{"formula": "monoclinic CaCdSi2O6", "sg": "C2/c, #15", "xc": "r2SCAN", "mean distance from the Cd site to its 6 nearest neighbours [Å]": 2.273}
{"formula": "monoclinic Cd5SeTe4", "sg": "C2/m, #12", "xc": "PBE", "mean distance from the Cd site to its 6 nearest neighbours [Å]": 3.036}